- amorphous 10:1:1 indium-gallium-zinc oxide, O atom (neighbours Ga at 1.86 Å (which has 4 O), In at 2.03 Å (5 O), In at 2.10 Å (6 O)), defect-free, quenched sample 7, 1 eV broadening, energy scale calibrated to ZnO's measured peak: r²SCAN with half a core hole (remark: not checked against measurements; a learned potential made the glass) O K-edge XANES peak height (absolute cross section, peak 1 of 2) 0.79 Mb, O K-edge XAS intensity at the top of peak 2 of 2 (as a cross section) 1.38 Mb
- beta-Si3N4 in P63/m, Si on N's site next to Ti on Si's site, charge +2, spin 3/2, on the N site with 3 Si at a mean 1.74 Å, about Cs symmetry: PBEsol on HSE06 geometries (remark: the ground state is unsure) spin population summed over all N atoms 0.40 electrons, spin population summed over all Si atoms 0.54 electrons, spin population summed over all Ti atoms 2.06 electrons
- an O vacancy with added S near the interface of amorphous Al2O3 on β-Ga2O3(-201), 1.1 Å into the amorphous Al2O3 from interface 1: r2SCAN (remark: one site in one model; a lower structure may be missing; not checked against measurements) passivation reaction energy (negative if exothermic) exchanging atoms with orthorhombic S8 (Fermi level at mid-gap of β-Ga2O3) -0.03 eV, passivation reaction energy (negative if exothermic) from H2S, releasing H2 (Fermi level at mid-gap of β-Ga2O3) 0.25 eV
- α-cristobalite SiO2(101) with 4.9 single silanols per nm², Cl atom (in a molecule with no bond to the surface; bonded to Hf; one of 2 alike) of intact adsorbed HfCp2Cl2, coverage 0.61 per nm²: r²SCAN ΔSCF on r²SCAN+rVV10 geometries (remark: not checked against measurements) core-level Cl 2p3/2 binding-energy shift (relative to Cl bonded to Hf in gaseous HfCp2Cl2) 0.08 eV, initial-state part of the Cl 2p3/2 shift (relative to Cl bonded to Hf in gaseous HfCp2Cl2) 0.60 eV, final-state (screening) part of the Cl 2p3/2 shift (relative to Cl bonded to Hf in gaseous HfCp2Cl2) -0.52 eV